First-principles data

Co(0001) on LaOBr(001) (matlockite structure) was studied in r2SCAN+rVV10 (remark: this method failed a lab check: a work of adhesion's change between two substrates), where its separation work equals 0.500 J m-2, its metal–substrate work of adhesion W_a (not exceeding 2σ_metal) equals 0.503 J m-2 and its equilibrium contact angle equals 143 °. Within r2SCAN+rVV10, In (101) on a SrTl (100) substrate, lattice match 4 is found to have an ideal work of separation (W_sep) of 1.33 J m-2, a shortest interatomic distance across the interface of 3.35 Å and a ΔΦ (film relative to the substrate) of 1.32 eV.